Computed values

We ran DFT (PBEsol) on In$_{2}$PN (P-4m2) and found that its wavenumber of the lowest-lying optical phonon at the Brillouin zone centre (negative if imaginary) is 80.32 cm⁻¹.